DFT results

Hf2ZnC(10-10) surface (P63/mmc), film thickness 14.0 Å
functional: r2SCAN
WF: 3.88 eV

CaCuAl(100) surface (Pnma), film thickness 10.5 Å
functional: r2SCAN
WF: 3.91 eV

Sc4Ru3Si, (110) film, about 9 Å thick (on the ordered crystal's own axes), with Ni for the outermost Ru
functional: HSE03
WF: 3.87 eV

Ir2ZnAl, (110) film, about 13 Å thick, with Co for the outermost Ir
functional: HISS
remark: doubtful
WF: 4.85 eV

Ti2Ni2CuAl5(100) surface (P4/mbm), film thickness 13.0 Å
functional: PBEsol
WF: 4.40 eV

CrIr2(001) surface (Cmcm), film thickness 4.2 Å
functional: r2SCAN
WF: 5.14 eV

Ag2Al(001) surface (C2/c), film thickness 9.2 Å
functional: r2SCAN+SOC
WF: 4.59 eV

W5RuIr4(101) surface (P4/mmm), film thickness 10.9 Å
functional: r2SCAN+D3(BJ)-ATM+SOC
WF: 4.58 eV

Ru3Rh (Imm2), (100) surface, 4.0 Å film
functional: r2SCAN
WF: 4.51 eV

Ca3Pd2In3Ge(10-10) surface (P-62m), film thickness 6.6 Å
functional: vdW-DF-cx
WF: 2.39 eV

Ti4CoSn(101) surface (P4/mcc), film thickness 8.0 Å
functional: r2SCAN+rVV10
WF: 3.98 eV

Ba5Mg(100) surface (C2/m), film thickness 20.5 Å
functional: SOGGA
WF: 2.38 eV